Calculated properties

transition-state theory on optB88-vdW//r2SCAN+rVV10 gives bis(ethylcyclopentadienyl)ruthenium adsorbed on a full inhibitor layer of butylsilane (bound by SiH3(nBu) → SiC4H11* + ½ H2; 5.6 per nm²) on bare TiN(100) (1.78 nm² cell) (remark: not checked against measurements; with estimated vibrations) a lg(k_des/s⁻¹), molecular desorption, T = 150 °C of 12.0.
transition-state theory on optB88-vdW//r2SCAN+rVV10 gives (1-ethyl-1,4-cyclohexadiene)(ethylbenzene)ruthenium adsorbed on a full inhibitor layer of pyridine (bound by pyridine → C5H4N* + ½ H2; 4.7 per nm²) on Cu(111) (clean surface) (1.48 nm² periodic slab model) (remark: not checked against measurements; with estimated vibrations) a lg(k_des/s⁻¹), molecular desorption, T = 150 °C of 9.6, a lg(k_des/s⁻¹), molecular desorption, T = 250 °C of 11.4 and a lg(k_des/s⁻¹), molecular desorption, T = 350 °C of 12.7.
transition-state theory on ωB97M-V//r2SCAN+rVV10 predicts that tetrakis(dimethylamido)hafnium adsorbed on β-Si3N4(0001) with 6.0 Si-H and 6.0 NH per nm² (1.50 nm² cell) (remark: not checked against measurements) has a lg(k_des/s⁻¹), molecular desorption, T = 150 °C of 9.9 and a lg(k_des/s⁻¹), molecular desorption, T = 250 °C of 12.0.
transition-state theory on rev-vdW-DF2//r2SCAN+rVV10 predicts that tricarbonyl(trimethylenemethane)ruthenium adsorbed on a full inhibitor layer of octylphosphonic acid (bound by OctPO3H2 + OH* → PC8H18O3* + H2O; 4.1 per nm²) on amorphous SiO2 with 4.1 OH per nm² (1.45 nm² cell) (remark: not checked against measurements; one patch of a glass that a learned potential made; the slab has a lower form; with estimated vibrations) has a lg(k_des/s⁻¹), molecular desorption, T = 150 °C of 12.9.